{"formula": "diamond cubic Si", "sg": "No. 227", "case": "substitutional Cr dopant, charge -1, spin 3/2, about C3v symmetry, nucleus: Si with 4 Si at 2.32 to 2.36 Å, 3.8 Å from the atom with the most spin, mean of 3 alike", "xc": "r2SCAN on HSE06 geometries", "net spin on the atom (in its Voronoi cell) [electrons]": 0.001}
{"formula": "4H-SiC", "sg": "No. 186", "case": "Mn dopant on a Si site, 4H polytype, charge 0, spin 3/2, on the hexagonal site of Si, about C3v symmetry, nucleus: C with 4 Si at 1.87 to 1.89 Å, 4.76 Å from the atom with the most spin, mean of 3 alike", "xc": "r2SCAN on HSE06 geometries", "remark": "may be spin-contaminated", "net spin on the atom (in its Voronoi cell) [electrons]": 0.006}